Calculated properties

With PBE, we obtain for cubic CuI2P2Ru2 in F-43m ([111] axis strained by +1%, remaining dimensions unchanged) (remark: doubtful) a uniaxial stress σ (positive in tension) of 1.026 GPa.
Calculations on YGa2 in P6/mmm (+3% uniaxial strain along [0001], other dimensions held) with PBEsol (remark: doubtful: two programs disagree under PBEsol) yield a uniaxial stress σ (positive in tension) of 3.329 GPa.